Within HSE06-D3(BJ)//r²SCAN+rVV10, the reaction SiHCl* → SiCl* + H* (decomposition of an adsorbed fragment; the group's H moves to a surface Ge atom that is two bonds from its site) bridging the two atoms of one dimer (Ge and Ge) on Ge-terminated Si(001)-2×1, otherwise clean (2.36 nm² cell) (remark: r2SCAN+rVV10 missed its lab check on barriers) is found to have an Ea of 1.25 eV and an activation barrier for the reverse reaction of 0.89 eV.
Within HSE06-D3(BJ)//r²SCAN+rVV10 with a ωB97M-V cluster correction, the etch step (*Ge)(*GeH)2GeH + HCl(g) → (*GeH)2GeHCl + *GeH (HCl breaking the Ge-Ge back bond) on hydrogen-terminated germanium (110) with one Ge-H bond per top-layer atom (1.36 nm² cell) (remark: r2SCAN+rVV10 missed its lab check on barriers) is found to have an activation barrier relative to the adsorbed reactants of 2.28 eV, a ΔE‡ measured from the separated reactants of 2.14 eV, a reverse barrier height of 2.19 eV and an overall reaction barrier, taken as the greatest climb from any state to one after it of 2.28 eV.
The ligand transfer F* + BCl3 → Cl* + BFCl2, which hands Cl to a top Hf atom (originally bonded to 6 F; already with 2 Cl in place of as many F) on HfF4 (100) surface (1.52 nm² cell) was studied in RPBE//r²SCAN+rVV10 (remark: r2SCAN+rVV10 missed its lab check on barriers; other bonds change too), where its activation barrier relative to the adsorbed state equals 1.42 eV, its energy of the TS referenced to the separated reactants equals 1.67 eV, its ETS − E_products(ads) equals 0.70 eV and its largest cumulative energy rise from any state to a later one on the reaction and desorption pathway equals 1.67 eV.
The reaction O-H* + O-SnMe3* → (O)2SnMe2* + CH4 (later ligand exchange; following O-H* + SnMe4 → O-SnMe3* + CH4; the grafted Sn is bonded to one O of the surface) on hydroxylated (110) face of rutile SnO2 with 4.7 terminal OH and 4.7 bridging OH per nm² (1.29 nm² cell) was studied in r²SCAN+rVV10 (remark: this method missed its lab check on barriers; sensitive to the slab's thickness), where its Ea equals 1.14 eV and its barrier for the back reaction of the adsorbed products equals 1.50 eV.
The reaction NH2* + H2O2 → OOH* + NH3 (surface group's replacement) on amorphous Si3N4 with 4.3 NH2 and 4.3 NH per nm² (1.16 nm² cell) was studied in rev-vdW-DF2//r²SCAN+rVV10 (remark: not checked against measurements; its edge-sharing tetrahedra may be unusually reactive; one patch of a glass that a learned potential made), where its energy barrier relative to the adsorbed reactants equals 1.04 eV, its E(TS) − E(separated reactants) equals 0.04 eV and its transition-state energy relative to the adsorbed products equals 0.82 eV.
Within rev-vdW-DF2//r²SCAN+rVV10, the reaction O-H* + InCp → O-In* + CpH (first ligand exchange) on amorphous InGaZnO4 with 6.9 × 10¹⁴ OH groups/cm² (1.16 nm² cell) (remark: r2SCAN+rVV10 missed its lab check on barriers; a higher saddle may lie on the way; one patch of a glass that a learned potential made) is found to have an energy barrier relative to the adsorbed reactants of 0.57 eV, an E(TS) − E(separated reactants) of -0.21 eV, a transition-state energy relative to the adsorbed products of 0.52 eV and an overall barrier Eb (biggest climb from any state to a downstream state, up to and including desorption) of 0.57 eV.
Within HSE06-D3(BJ)//r²SCAN+rVV10, the etch step (*Si)3SiBr + H2O(g) → (*Si)2SiBr(OH) + *SiH (H2O breaking the Si-Si back bond) on bromine-terminated silicon (111) with one Si-Br bond per top-layer atom (1.15 nm² cell) (remark: r2SCAN+rVV10 missed its lab check on barriers; a higher saddle may lie on the way) is found to have an activation barrier relative to the adsorbed reactants of 2.91 eV and an overall reaction barrier, taken as the greatest climb from any state to one after it of 2.91 eV.
Within HSE06-D3(BJ)//r²SCAN+rVV10, the reaction Zn-O-H* + Zr(NMe2)4 → Zn-O-Zr(NMe2)3* + HNMe2 (next cycle's ligand exchange; following O-H* + ZnMe2 → O-ZnMe* + CH4 and then O-ZnMe* + H2O → O-Zn(OH)* + CH4; the grafted Zn is bonded to one O and one OH of the surface) on (101) face of α-cristobalite (SiO2) bearing 4.9 single silanols (≡Si–OH) per square nanometre (1.63 nm² cell) (remark: r2SCAN+rVV10 missed its lab check on barriers; a barrierless path may exist) is found to have an energy barrier relative to the adsorbed reactants of 0.27 eV, an E(TS) − E(separated reactants) of -1.62 eV, a transition-state energy relative to the adsorbed products of 1.23 eV and an overall barrier Eb (biggest climb from any state to a downstream state, up to and including desorption) of 1.24 eV.
Within HSE06-D3(BJ)//r²SCAN+rVV10, the reaction N-AlMeCl* + H → N-AlCl* + CH4 (ligand's removal by a hydrogen atom; following N-H* + AlMe2Cl → N-AlMeCl* + CH4; the grafted Al is bonded to one N and one NH2 of the surface) on AlN(10-10), with one NH2 on each top Al and one H on each top N (0.93 nm² cell) (remark: not checked against measurements) is found to have an energy barrier relative to the adsorbed reactants of 0.80 eV, an E(TS) − E(separated reactants) of 0.79 eV, a transition-state energy relative to the adsorbed products of 2.15 eV and an overall barrier Eb (biggest climb from any state to a downstream state, up to and including desorption) of 0.80 eV.
The reaction O-H* + VOCl3 → O-VOCl2* + HCl (first ligand exchange) on hydroxylated monoclinic HfO2(-111), with 2.3 terminal OH and 2.3 bridging OH per nm² (1.31 nm² cell) was studied in RPBE//r²SCAN+rVV10 (remark: r2SCAN+rVV10 missed its lab check on barriers; a lower path may exist; the products lie above the transition state; the saddle covers only part of the step; the saddle may be that of another motion), where its barrier height with respect to the start of the path equals -0.07 eV and its apparent barrier referenced to separated reactants equals -0.04 eV.
The etch step SF6(g) → 3 F (each on 1 Al) + SF3 (near the surface, with no covalent bond to it), where the SF3 is held as a cation (SF6 breaking its S-F bond) on bare (0001) surface of α-Al2O3 (1.37 nm² cell) was studied in RPBE//r²SCAN+rVV10 (remark: not checked against measurements; a spin crossing wasn't calculated; the saddle may be that of another motion), where its activation barrier relative to the adsorbed state equals 0.18 eV, its energy of the TS referenced to the separated reactants equals 0.35 eV, its activation energy of the reverse reaction equals 3.14 eV and its overall activation barrier (maximum energy increase from any state to a subsequent one) equals 0.35 eV.
Within PBE0-D3(BJ) on r²SCAN+rVV10 geometries, the reaction Ti-O + H2S → Ti-SH + H-O of one molecule with one Ti-O bond in a-TiO2 (at the bond with the lowest transition state found) (remark: barely checked against measurements; a learned potential made the glass; probably about 0.2 eV too low, to judge by coupled cluster on molecules; the search is unsure in glasses with a metal; the molecule may have easier ways to react; the attacked bond doesn't fully break; includes the molecule's move from another atom, where it may react more easily) is found to have a barrier height from the molecule's lowest-energy configuration adjacent to the bond of 0.43 eV.